Calculated properties

With DFT (PBEsol), we obtain for Pd₅Au₇ (space group C2/m) a formation energy of -0.06 eV atom⁻¹.
Calculations on PtPdAgGa (space group P4mm) with r2SCAN meta-GGA yield a formation energy of -0.45 eV atom⁻¹.
With PET-OMat-S (machine-learned potential), we obtain for MoCo3SiGe3 (space group P1) a formation energy of -0.19 eV atom⁻¹.
With rVV10, we obtain for SnGe₃Pb₃C₃ (space group R3m) a formation energy of 1.02 eV atom⁻¹.
With DFT (PBEsol), we obtain for PtAuGa₂ (space group Pmc2₁) a formation energy of -0.47 eV atom⁻¹.
With HSE06 hybrid DFT, we obtain for TaRuRh2 (space group Cmcm) a formation energy of -0.63 eV atom⁻¹.
Calculations on NbMoN (space group P4/nmm) with PET-OMAD-S (machine-learned potential) yield a formation energy of -0.90 eV atom⁻¹.
With r2SCAN meta-GGA, we obtain for Ag4SnSiS2Te4 (space group Cm) a formation energy of -0.19 eV atom⁻¹.